compound & symmetry & functional & incompressibility [GPa] \\
\hline
trigonal SrEu$_{2}$Al$_{6}$Ge$_{6}$ & No. 162 & PET-OMat-S (machine-learned potential) & 56 \\